Simulation summary

Within r2SCAN, LaCuSi (space group P63/mmc) (-4.5% uniaxial strain along [11-20]) is found to have an average Poisson strain of 1.633 %.

ilmenite-type magnesium metasilicate (-1.5% axial strain in the [1-100] direction) was studied in r2SCAN, where its average Poisson strain equals 0.364 %.

Within r2SCAN, cesium silver gold telluride (Cs<sub>2</sub>AgAuTe<sub>2</sub>) (space group P-6m2, No. 187) (-0.5% axial strain in the [0001] direction) is found to have an average Poisson strain of 0.059 %.

Within r2SCAN, MgNi2Al (space group P4/mmm) (+1.5% uniaxial strain along [110]) is found to have an average Poisson strain of -0.429 %.